Computed values

formula	space group	case	lab value	functional	remark	result
the reaction CHNH* → CNH* + H* on Si-terminated ZrSi2(021) (axes c < a < b)	-	-	-	harmonic transition-state theory on r2SCAN+rVV10//rev-vdW-DF2	the same calculation in rev-vdW-DF2 missed its lab check on barriers	log₁₀ of the forward rate constant k_f (s⁻¹) at 200 °C 2.8; log₁₀ of the forward rate constant k_f (s⁻¹) at 300 °C 4.5; log₁₀ of the forward rate constant k_f (s⁻¹) at 400 °C 5.7; log10 of the reverse rate constant in s⁻¹ at 300 °C, per site at unit coverages 5.9
Ta	Im-3m	Ir on Ta's site at the coherent twin boundary on (112), after sliding sideways from the ideal structure	-	r2SCAN	not checked against measurements	segregation energy at the site closest to the fault plane (negative = bound) 0.223 eV; minimum segregation energy among sites near the fault, negative if attractive 0.134 eV
a free-standing (111) film of 3 cation layers cut from monoclinic (P21/c) Hf0.5Zr0.5O2	-	Hf and Zr in alternate planes, bare	-	r2SCAN+rVV10	not checked against measurements	average bond length of 2-fold coordinated surface O 2.00 Å; average net atomic charge (Bader) of surface oxygen with 2 cation neighbors -1.26 e; average bond length of 3-fold coordinated surface O 2.15 Å; average net atomic charge (Bader) of surface oxygen with 3 cation neighbors -1.33 e; average bond length of 4-fold coordinated surface O 2.21 Å; average net atomic charge (Bader) of surface oxygen with 4 cation neighbors -1.35 e
Ru	P6_3/mmc	atomic oxygen adsorbed on the (0001) surface, unreconstructed, with the B step (close-packed, with a triangular microfacet), on the vicinal (01-19) surface with terraces 10.5 Å wide on average, between A and B steps in turn, one O per 8.1 Å of step, with O at the step, in an fcc hollow, bonded to 2 Ru of the step's edge and 1 Ru of the terrace	-	PBEsol	-	z − z(unrelaxed step edge) 1.31 Å; signed horizontal distance from the ideal, unrelaxed step edge (downhill positive) -0.74 Å; closest O-Ru contact 2.01 Å
low-density a-InGaZnO4 model with ρ = 5.53 g·cm⁻³	-	In atom (bonded to 6 O; 3.60 Å from the defect) at an O vacancy holding two H (charge +2; as one H on metal and a hydroxyl; the missing O was bonded to 2 In and 1 Zn; nearest metals In at 2.1 Å, In at 2.1 Å, Zn at 2.6 Å, Zn at 3.6 Å and Zn at 3.6 Å)	-	r2SCAN	not checked against measurements; a learned potential made the glass; without the cell's charged background, about 0.2 eV higher per unit of positive charge; with the core hole its sign may differ	initial-state In 1s core-level binding energy shift relative to the In average in the defect-free film 0.42 eV; In 1s binding energy shift in the initial-state approximation, relative to the same atom without the defect 0.07 eV
beta-Ga2O3	C2/m	C on O's site next to Ti on Ga's site, charge -1, at a 4-fold site of O and a 6-fold site of Ga, C1 symmetry	-	r2SCAN	-	shortest C–Ga bond length at the defect 1.874 Å; net integrated spin magnetization 0 Bohr magnetons
rutile GeO2	P42/mnm	As on Ge's site, in its lowest form at each charge	-	r2SCAN	not checked against measurements	lowest principal elastic dipole moment at charge -1 and E_F = E_v (positive sign: defect expands the lattice) 11.3 eV; elastic dipole P_mid (intermediate eigenvalue, positive for outward expansion of the crystal), charge -1, E_F = VBM 20.3 eV; elastic dipole tensor, max. principal value (q = -1, E_F at VBM, > 0 for expansion) 22.9 eV
clean Au(111)	-	ordered monolayer of the carboxylic acid C5H10O2 (R-COOH → RCOO* + ½ H2, R = butyl), 4.58 molecules per nm², 1 per cell	-	rev-vdW-DF2	this kind of calculation missed its lab check; such tilts were far too large; without the herringbone reconstruction	tail-group tilt (from surface normal) 40 deg
La-doped tetragonal (P42/nmc) ZrO2 with La on 6.25% of cation sites and compensating vacancies on 1.56% of O sites	-	stress-free, one quasi-random Zr30La2O63 cell	-	r2SCAN+rVV10	-	ECN of La 7.2; mean bond length around La 2.415 Å; ECN of Zr 6.6; mean bond length around Zr 2.152 Å; ECN of O 3.3; mean bond length around O 2.160 Å
Ti replacing Hf near the interface of an amorphous HfO2 layer on amorphous SiO2	-	0.4 Å into the amorphous HfO2 from interface 2, at a site bonded to 7 O	-	HSE06	one site in one model; the glass itself may hold the carrier; includes a wider rearrangement of the stack; not converged with the cell's size; this method missed its lab check; includes rebonding	ΔQ (-1/-3) 23.9 amu^½ Å
NbSi2	P6422	(10-10) surface, outer planes as cut: Nb/Si2/Si/Nb2 at depths of 0.0/0.7/1.3/2.1 Å	NbSi2 (P6222): work function = 4.34 eV	optB88-vdW//rev-vdW-DF2	not checked against measurements	work function φ 3.88 eV
methylated amorphous SiO2 as a model for SiOCH, with 2.8 Si–CH3 nm⁻² and 1.4 OH nm⁻²	-	reaction OH* + tBuCOOH → O2CtBu* + H2O (tBuCOOH = pivalic acid), 1.45 nm² cell	-	HSE06-D3(BJ)//r2SCAN+rVV10	not checked against measurements; one patch of a glass that a learned potential made; the slab may have a lower form	reaction energy from the separated reactants to the adsorbed products -0.21 eV; reaction energy from the separated reactants to the separated products -0.11 eV; energy cost of desorbing the volatile by-product 0.10 eV
gallium zinc oxide (amorphous, 1 Ga per 2 Zn)	-	O atom (bonded to 2 Ga and 1 Zn; 3.49 Å from the defect) at an O vacancy (charge +2; the missing O was bonded to 1 Ga and 2 Zn; nearest metals Zn at 2.1 Å, Ga at 2.5 Å, Zn at 2.5 Å, Ga at 2.6 Å and Ga at 3.7 Å)	-	r2SCAN	such values missed their lab check; a learned potential made the glass	¹⁷O quadrupole coupling C_Q (eQV_zz/h) 4.63 MHz; electric field gradient asymmetry parameter 0.18
In-Ga-Zn oxide (amorphous, 1:2:1 metal atomic ratio)	-	O atom (bonded to 1 Ga and 2 Zn; 2.84 Å from the defect) at an O vacancy (charge 0; the missing O was bonded to 3 Ga; nearest metals Ga at 1.5 Å, Ga at 1.7 Å, Ga at 2.6 Å, Ga at 3.4 Å and Zn at 3.4 Å)	-	HSE06 on r2SCAN geometries	such values missed their lab check; a learned potential made the glass; the sign means little, as η is near 1	¹⁷O quadrupole coupling C_Q (eQV_zz/h) 4.58 MHz
Si(001)-(2×1) surface terminated with hydrogen except at the reaction site	-	band of the Ge-H stretch of GeH bonded to Ge and two Si (one mode per cell) at the reacting site after the step SiH3CH3(g) → SiH2CH3* + H* (at the two atoms of one dimer (bare Ge and bare Ge)), 2.4 nm² cell	-	r2SCAN+rVV10	the product may have lower forms	harmonic frequency 2067 1/cm; Morse estimate of the anharmonic vibrational wave number 1986 1/cm; harmonic frequency with H replaced by D 1471 1/cm
gas-phase addition pathway from WOCl4 + BCl3 to W(BCl2O)Cl5	-	-	-	transition-state theory with Eckart tunneling on PW6B95-D3(BJ)//ωB97X-D3(BJ)	not checked against measurements; may be far slower at low pressure	log10 rate constant (cm3 molecule-1 s-1, 100 °C, high-P limit) -21.5; log10 rate constant (cm3 molecule-1 s-1, 200 °C, high-P limit) -20.1; log10 rate constant (cm3 molecule-1 s-1, 300 °C, high-P limit) -19.2; log10 rate constant (cm3 molecule-1 s-1, 400 °C, high-P limit) -18.5
bare β-Si3N4(0001)	-	Cl atom (bonded to Si, and to Si of the surface) of intact adsorbed SiMe3Cl, coverage 0.67 per nm²	-	PBEsol ΔSCF on r2SCAN+rVV10 geometries	its lab check passed, but had no case like this; the surface is metastable, as it has a lower form; at best metastable, as a reacted form is lower	Cl 2p3/2 XPS binding energy referred to the vacuum level of the surface before adsorption and calibrated to a single measured peak 206.34 eV
reaction SiHN(C(CH3)(NCH3))(CH3)* → Me-amd* + SiH* on Sc/Si-terminated ScSi(010) (axes c < a < b)	-	Me-amd: N,N'-dimethylacetamidinate	-	rev-vdW-DF2	this method missed its lab check; the program warned about an electronic state	E_a from the adsorbed reactant 0.04 eV
SiBr3CH3(a) → SiBr2CH3(a) + Br(a) on the W(110) facet	-	-	-	harmonic transition-state theory on optB88-vdW//rev-vdW-DF2	the same calculation in rev-vdW-DF2 missed its lab check on barriers	log₁₀ of the forward rate constant k_f (s⁻¹) at 200 °C 12.3; log₁₀ of the forward rate constant k_f (s⁻¹) at 300 °C 12.4; log₁₀ of the forward rate constant k_f (s⁻¹) at 400 °C 12.5; log10 of the reverse rate constant in s⁻¹ at 300 °C, per site at unit coverages -9.9; log10 of the reaction probability per gas-surface collision at 300 °C 0.0
surface reaction SiHCH3* → SiCH3* + H* on the Si-terminated IrSi(011) surface (axes b < a < c)	-	-	-	rev-vdW-DF2	the saddle has no imaginary mode on a rigid slab	Si-H bond length in the transition state (breaking bond) 1.73 Å; total net Bader charge of the adsorbed species in the TS geometry 0.80 e; ZPE correction to E_a,fwd -0.04 eV
an O vacancy in a stack of monoclinic HfO2(010) between Mo(110) electrodes	-	6.2 Å from the electrode's outer plane at interface 1, in the monoclinic HfO2, at a site bonded to 3 Hf, 9.4×10¹³ per cm²	-	HSE06	one site in one model; only metastable here; not checked against measurements	E^f at E_F of the metal electrode, vs. O2 molecules 6.44 eV; E_scav(O), this site → interstitial in the electrode interior (negative = exothermic) 5.96 eV; reaction energy for moving this site's oxygen atom to the nearer interface (negative = exothermic) 2.03 eV
alpha-Al2O3	-	C-on-O substitution, charge +3, C1 symmetry, local vibrational mode: the 2nd highest of 2, an asymmetric O-C-O stretch	-	r2SCAN	its lab check passed, but had no case like this; may lie within the host's longitudinal optical band	Δω_harm (¹²C→¹³C at defect C) -16.5 1/cm; Δω_harm (¹⁶O → ¹⁸O at an O site 1.45 Å from the defect C) -10.0 1/cm
β-ZrF4(-111)	-	reaction Zr* + F* + HCOOH(g) → Zr(HCOO)* + HF(g) at a top Zr atom (originally bonded to 6 F), 1.80 nm² cell	-	ωB97M-V//r2SCAN+rVV10	not checked against measurements	ΔE of ligand uptake 0.07 eV
vitreous Hf2Si2O5N2	-	reaction Hf-O + H2O → Hf-OH + H-O of one molecule with one Hf-O bond, at one 2.36 Å bond picked as typical, with the attacked Hf bonded to 6 O and 1 N, and the leaving O to 3 Hf at angles of 91° and 124° to the bond, in the product	-	r2SCAN+rVV10	a learned potential made the glass; other bonds change too	q_Bader(attacked Hf) 2.59 e; atoms-in-molecules (AIM) net charge of the leaving oxygen -1.27 e; Bader charge of the oxygen from the molecule -1.32 e; Bader charge on the transferred H atom 0.62 e
a shorted capacitor of polar (Pca21) Hf0.5Zr0.5O2 (111) between Pd(111) electrodes	-	6 cation planes thick, ordered alloy, fcc Pd strained to fit the film, abrupt single-domain model, polarization counted from cubic fluorite	-	RPBE on r2SCAN+rVV10 geometries	the same calculation in r2SCAN+rVV10 missed its lab check; includes any change in the interface's bonding	n-type Schottky barrier for P away from the electrode relative to P toward it 0.16 eV
Cu2O(100) with 5.6 bridging OH per nm² (a model of copper's native oxide)	-	reaction RuO4 → RuO3* + O*, 1.43 nm² cell	-	r2SCAN+rVV10	not checked against measurements; its electronic state is in doubt	reaction energy from the separated reactants to the adsorbed products -1.40 eV
the gas-phase dissociation RhOI → RhI + O	-	-	-	r2SCAN-D4//ωB97X-D3(BJ)	not checked against measurements	D_0 4.25 eV
the gas-phase dissociation Ir(thd)⁻ → Ir + thd⁻	-	thd: 2,2,6,6-tetramethyl-3,5-heptanedionato	-	ωB97M-V//ωB97X-D3(BJ)	not checked against measurements; includes a large, rough spin-orbit shift; a ground state's spin is unsure	energy of dissociation at 0 K 1.01 eV
gas-phase reaction ZnEt2 + HF → ZnEtF + C2H6	-	-	-	r2SCAN-D4//PBE0-D3(BJ)	not checked against measurements; the barrier from the reactants' complex may be much higher	single-step enthalpy of the transition state relative to separated reactants at 298 K 13.1 kJ mol⁻¹
perovskite KNbO3	-	(001) film at 0% biaxial strain, space group R3m, pseudocubic axes a ≤ b	-	r2SCAN+rVV10	this method missed its lab check; the cell is polar, so this may be a frozen ferroelectric's response; r2SCAN+rVV10 missed a lab check of how strain shifts anatase's soft mode	ω_soft (E ∥ a) 209 1/cm; b-axis soft-mode frequency 209 1/cm; c-axis soft-mode frequency 211 1/cm; ratio of the soft-mode dielectric strength to the ionic permittivity along a 0.54; Δε_soft/ε_ion along b 0.54; fraction of the c-axis ionic permittivity due to the soft mode 0.71
gaseous Mo(C2H4)(CO)4⁺	-	doublet, cation of: tetracarbonyl(ethylene)molybdenum	-	ωB97X-D3(BJ)	-	min. Mo-C distance (centre to ligand) 2.007 Å; maximum centre-to-ligand Mo–C distance 2.352 Å; minimum C-Mo-C angle 88 deg; max. bond angle C-Mo-C 176 deg; smallest C-Mo-C2H4 angle 92 degrees; largest C-Mo-C2H4 angle 172 degrees
reaction 31/2 [NiCl2]2(g) + 7 H2(g) + 12 SiH4(g) → Ni31Si12(s) + 62 HCl(g)	-	-	-	optB88-vdW//rev-vdW-DF2	this method missed its lab check, putting depositions too far uphill	reaction energy without zero-point or thermal corrections -43.51 eV; reaction free energy ΔG(T = 200 °C, p_i = 1 bar for each gas) -55.51 eV; reaction free energy ΔG(T = 300 °C, p_i = 1 bar for each gas) -57.92 eV; reaction free energy ΔG(T = 400 °C, p_i = 1 bar for each gas) -60.37 eV